Computed values

gas-phase dissociative ionization e⁻ + RhCp(CO) → RhCp⁺ + CO + 2 e⁻
functional: B2GP-PLYP-D3(BJ)//ωB97X-D3(BJ)
remark: not checked against measurements; a ground state's spin is unsure
thermochemical reaction threshold ΔE(0 K): 8.71 eV

OH-terminated amorphous Al<sub>2</sub>O<sub>3</sub> (7.2 OH nm⁻²), Hf atom (bonded to 4 Cl, and to 3 O of the surface) of intact adsorbed HfCl4, adsorption density 0.90 nm⁻²
functional: HSE06 ΔSCF on r2SCAN+rVV10 geometries
remark: its lab check passed, but had no case like this; one small patch, and a learned potential made the glass; the surface is metastable, as it has a lower form; its calibration, in a metal, may not carry over; a bond of the surface opens; less sure for a transition metal in a compound
Hf 4f7/2 XPS binding energy referred to the vacuum level of the surface before adsorption and calibrated to a single measured peak: 22.40 eV

bare C54-TiSi<sub>2</sub>(001) slab, tetrakis(dimethylamido)hafnium adsorbed on a full inhibitor layer of trimethoxy(propyl)silane (bound by Si(nPr)(OMe)3 → SiC5H13O2* + CH3O*; 1.3 per nm²), less one molecule per cell,, 1.57 nm² of surface per supercell
functional: transition-state theory on r2SCAN+rVV10
remark: not checked against measurements; the slab has a lower form; with estimated vibrations
activation energy of non-dissociative desorption at 250 °C (Arrhenius): 3.40 eV
log10 of the prefactor of molecular desorption in s⁻¹ at 250 °C: 24.1
log10(k<sub>des</sub>/s⁻¹) for molecular desorption at 150 °C: -16.4
log10(k<sub>des</sub>/s⁻¹) for molecular desorption at 250 °C: -8.6
log10(k<sub>des</sub>/s⁻¹) for molecular desorption at 350 °C: -3.4

breaking of the Si-Si bond by HF in aqueous solution (SiGeSn modeled as the cluster Si(SiH<sub>3</sub>)(SnH<sub>3</sub>)(OH)-SiH<sub>3</sub>), 1 M etchant, 3 more waters treated explicitly, associative channel
functional: LC-ωPBE-D3(BJ)/SMD//B3LYP-D4
remark: this method missed its lab check; the change with temperature is unreliable; a structure keeps a stray imaginary mode
per-bond log10 TST rate (rate in s⁻¹) for 1 M etchant at T = 80 °C: -5.1

As4 Ta5 [I4/m, No. 87], DFT-r2SCAN optimised crystal structure
functional: LAK
areal ballistic conductance for transport normal to the (001) plane: 0.324 ×10¹⁵ S/m²
areal ballistic conductance for transport normal to the (100) plane: 0.196 ×10¹⁵ S/m²
areal ballistic conductance for transport normal to the (110) plane: 0.194 ×10¹⁵ S/m²
areal ballistic conductance for transport normal to the (101) plane: 0.313 ×10¹⁵ S/m²
areal ballistic conductance for transport normal to the (111) plane: 0.303 ×10¹⁵ S/m²

Pt2 Si1 [I4/mmm, No. 139], cleavage fracture on (101) planes, cut between atomic planes 1.64 Å apart, with Pt outermost on both sides
functional: PBEsol on rescaled r2SCAN geometries
remark: not checked against measurements
relaxed work of separation W<sub>sep</sub> in the 1×1 surface cell (both surfaces combined): 3.04 J/m^2
sum of the unrelaxed surface energies of the two cleavage faces (γ<sub>1</sub> + γ<sub>2</sub>): 3.53 J/m^2
rigid-block cohesive strength estimated at the separation of maximum traction in r2SCAN: 26.3 GPa

monoclinic HfO<sub>2</sub> [P2<sub>1</sub>/c, No. 14], carbon interstitial (C<sub>i</sub>), q = +2
functional: DFT-r2SCAN
remark: such values missed their lab check
initial-state chemical shift of the oxygen 1s binding energy for one atom 2.9 Å from the centre of the defect, referenced to the perfect lattice: 0.31 eV
initial-state chemical shift of the oxygen 1s binding energy for one atom 3.1 Å from the centre of the defect, referenced to the perfect lattice: 0.51 eV
O 1s binding energy shift from the defect-free crystal in the initial-state approximation, for one atom 3.2 Å from the defect centre (lower value of 2 site types at this distance): 0.53 eV
initial-state O 1s core-level binding energy shift relative to the pristine crystal for an atom 3.2 Å from the defect center (higher value of 2 inequivalent site types at that distance): 0.67 eV
initial-state chemical shift of the oxygen 1s binding energy for one atom 3.4 Å from the centre of the defect, referenced to the perfect lattice: 0.74 eV
initial-state chemical shift of the oxygen 1s binding energy for one atom 4.1 Å from the centre of the defect, referenced to the perfect lattice: 0.72 eV

4H-SiC [P63mc], Be on C's site, on the quasi-cubic site of C, net spin 1 μB at charge -1 and 0 μB at charge -2
functional: HSE06 + one-dimensional multiphonon theory
remark: the same atoms are lower as another defect; from an extrapolated curve; other routes probably dominate; such values missed their lab check badly, and real capture can be far faster
hole-capture cross section of the -2 charge state at 300 K, direct multiphonon process: 1.8e-23 cm²
hole-capture cross section of the -2 charge state at 150 K, direct multiphonon process: 1.1e-23 cm²
hole-capture cross section of the -2 charge state at 450 K, direct multiphonon process: 7e-23 cm²
direct multiphonon hole capture coefficient at 300 K for the defect in charge state -2: 1.6e-16 cm³/s
local Arrhenius activation energy of the cross-section for capturing a hole at charge -2, near 300 K: 0.06 eV

amorphous fluorinated silicon oxide (SiOF) with 7 at.% fluorine (simulation cell Si<sub>36</sub>F<sub>8</sub>O<sub>68</sub>), reaction Si-O + H2 → Si-H + H-O of one molecule with one Si-O bond, attack on Si bonded to 4 O, cleaving one typical 1.62 Å bond to O that bridges 2 Si at 142°
functional: r2SCAN on r2SCAN+rVV10 geometries
remark: barely checked against measurements; the glass is a bond-switching model; probably about 0.2 eV too low, to judge by coupled cluster on molecules
energy of the transition state with respect to the separated reactants (free molecule and glass): 2.70 eV
activation energy relative to the molecule's lowest-energy state next to the bond: 2.75 eV

clean (0001) facet of Ru, (cyclopentadienyl)tris(dimethylamido)hafnium adsorbed on a full inhibitor layer of 2,2,6,6-tetramethyl-3,5-heptanedione (enol) (bound by Hthd → C11H19O2* + ½ H2; 1.9 per nm²), 1.57 nm² of surface per supercell
functional: r2SCAN+rVV10
shortest H···H distance between the molecule and an inhibitor: 2.25 Å
vertical position of the precursor's Hf atom relative to the topmost non-hydrogen atom of the unperturbed layer, positive above: 3.6 Å
adsorbate net charge from Bader analysis: 0.00 e

Ruddlesden-Popper Sr2ZrO4, (001) film at -2% biaxial strain, space group Pbca, the ideal Ruddlesden-Popper cell's axes a ≤ b
functional: DFT-PBEsol
remark: not checked against measurements
lattice parameter a: 4.057 Å
b: 4.057 Å
c lattice parameter: 12.810 Å
V/Z: 105.41 Å^3
avg. ∠M–X–M (X = anion linking MX₆ octahedra): 155.7 °

SiO<sub>2</sub> on Si<sub>0.5</sub>Ge<sub>0.5</sub>(001) pseudomorphic to Si, model's 9 Si atoms bonded to two O, one Ge and one Si in the Si0.5Ge0.5 in a stack
functional: PBEsol on HSE06 geometries
remark: atoms' shifts narrowly missed their lab check; one small model of the interface; the alloy is an ordered stand-in; the frozen core made Si's shifts 12% too large in test molecules
average Si 2p binding-energy shift in the initial-state approximation, referenced to the mean of the silicon atoms inside the Si<sub>0.5</sub>Ge<sub>0.5</sub>: 0.96 eV
minimum Si 2p binding-energy shift in the initial-state approximation, referenced to the mean line inside the Si<sub>0.5</sub>Ge<sub>0.5</sub>: 0.60 eV
maximum silicon 2p binding-energy shift neglecting final-state relaxation, relative to the Si<sub>0.5</sub>Ge<sub>0.5</sub>-interior mean: 1.20 eV

amorphous InGaZnO4 of low density (4.75 g/cm³), O atom (bonded to 1 Ga and 2 Zn; 3.63 Å from the defect) at an O vacancy (charge +2; the missing O was bonded to 2 In and 1 Zn; nearest metals In at 2.5 Å, Zn at 2.6 Å, In at 2.7 Å, Ga at 3.3 Å and Ga at 3.6 Å)
functional: LAK on r2SCAN geometries
remark: such values missed their lab check; a learned potential made the glass; the structure isn't a minimum in HSE06; includes a lasting rearrangement of the glass
oxygen-17 quadrupolar coupling C_Q: 3.56 MHz

wurtzite-structure GaN with 16.7% of its cation sites occupied by B, (0001) film, +1% epitaxial strain, one Ga<sub>40</sub>B<sub>8</sub>N<sub>48</sub> SQS supercell
functional: DFT-PBEsol
remark: not checked against measurements; linear only in small fields
static dielectric constant perpendicular to c at fixed strain: 10.85
ε<sub>33</sub>^S (static): 12.25

aqueous cleavage of the Ge-Si bond of GeH-Si at a corner of a ten-atom cage cut from silicon and capped with H, as on a (111) face, with Si elsewhere (a cluster model of SiGe) by water, adduct-free direct route in pure H₂O, 3 explicit waters in addition to the reactants
functional: ωB97M-V/SMD//B3LYP-D4
remark: this method missed its lab check; ωB97M-V's barriers for Ge and SiGe are far above those from measured etch rates
gas-phase electronic contribution to the activation free energy at 25 °C: 175.2 kJ/mol
solvation contribution to the Gibbs free energy of activation (implicit solvent, 25 °C): -23.7 kJ/mol
ZPE contribution to ΔG‡ at 25 °C: 1.0 kJ/mol
thermal enthalpy term ΔH‡_therm of the Gibbs energy of activation at 25 °C: 1.5 kJ/mol
entropy term (-TΔS) of the free energy barrier at 25 °C: 41.3 kJ/mol

the third transition state in the aqueous cleavage of the Si-N bond of Si(OSiH3)2(OH)-NHSiH3 (a cluster model of silicon oxynitride) by water (helped by H3PO4), 3 further explicit waters, etchant at 1 mol/L, associative path; at this point: Si-N breaks
functional: B3LYP-D4/C-PCM
Si-N bond distance (bond to the leaving group): 2.472 Å
absolute value of the imaginary frequency: 141 cm-1